Q: What does DFT (r2SCAN) give for Al2 Ir1 La8 [C2/m]?
A: The 5d orbital population per La atom (occupied states) is 2.3, the centroid of the occupied La 5d PDOS (E_F = 0) is -1.44 eV, the 4f orbital population per La atom (occupied states) is 0.2, the centroid of the occupied La 4f PDOS (E_F = 0) is -1.18 eV, the 5d orbital population per Ir atom (occupied states) is 7.9 and the centroid of the occupied Ir 5d PDOS (E_F = 0) is -2.84 eV.

Task: estimate the r2SCAN+U result for CrGeWO6 [P42nm].
Answer: 5d orbital population per W atom (occupied states) 3.2, occupied W 5d band center relative to the valence band maximum -4.35 eV, 2p orbital population per O atom (occupied states) 5.0 and occupied O 2p band center relative to the valence band maximum -3.93 eV

Q: What does DFT (r2SCAN) give for Sc1 Sn2 Zr2 [P4/mbm]?
A: The 3d orbital population per Sc atom (occupied states) is 1.8, the centroid of the occupied Sc 3d PDOS (E_F = 0) is -1.22 eV, the 4d orbital population per Zr atom (occupied states) is 3.2, the centroid of the occupied Zr 4d PDOS (E_F = 0) is -1.63 eV, the 5s orbital population per Sn atom (occupied states) is 1.3 and the centroid of the occupied Sn 5s PDOS (E_F = 0) is -7.91 eV.

Task: estimate the DFT (r2SCAN) result for Eu1 Pt2 Si2 [I4/mmm].
Answer: 3p orbital population per Si atom (occupied states) 2.8 and centroid of the occupied Si 3p PDOS (E_F = 0) -4.18 eV